Computed values

We ran HSE06 on substitutional Ti on the Si site next to substitutional F on the C site in 4H-carborundum in P63mc (4H polytype, charge 0, spin 1/2, on the hexagonal site of Si and the quasi-cubic site of C, about Cs symmetry, nucleus: Si with 4 C at 1.87 to 1.90 Å, 3.25 Å from the atom with the most spin, mean of 2 alike) (remark: the isotropic part lacks core polarization) and found that its ²⁹Si A-tensor principal component of least magnitude is -8.65 MHz, its median-magnitude eigenvalue of A(²⁹Si) is -8.88 MHz and its ²⁹Si principal hyperfine coupling constant of largest magnitude is -10.7 MHz.
We ran HSE06 on a substitutional Sb atom next to a substitutional Pt atom in elemental silicon-I (charge 0, spin 1/2, about Cs symmetry, nucleus: Si with 1 Pt at 2.33 Å and 3 Si at 2.33 to 2.36 Å, 2.33 Å from the atom with the most spin) (remark: the isotropic part lacks core polarization) and found that its ²⁹Si A-tensor principal component of least magnitude is -98.3 MHz, its median-magnitude eigenvalue of A(²⁹Si) is -98.9 MHz and its ²⁹Si principal hyperfine coupling constant of largest magnitude is -173 MHz.